DFT results

a bilayer of SnSSe (S-Sn-Se from the bottom) on SnS<sub>2</sub> in AbC BaC stacking (stacking sequence read from the bottom up, capital letters denote anions, lattice-matched by strain) was studied in HSE06-D3(BJ) on r2SCAN+rVV10 geometries (remark: not checked against measurements), where its electrostatic potential step (vacuum above minus below) equals 308.8 mV.

Within PBEsol ΔSCF on r2SCAN geometries, a defect pair of Si on the B site and a N vacancy in hexagonal BN (at the measured lattice, charge -2, atom: B with 2 N at 1.43 to 1.48 Å and 1 Si at 1.94 Å, 1.9 Å from the defect) (remark: such values missed their lab check, which had only other elements) is found to have a core-level B 1s binding-energy shift (relative to the perfect crystal) of -3.90 eV.